Simulation summary

DFT (PBEsol) gives the (001) surface of Zr2TiRh3 [Immm] (7.3 Å film) a density of states within about 0.2 eV of the Fermi level of 0.684 states/eV per atom.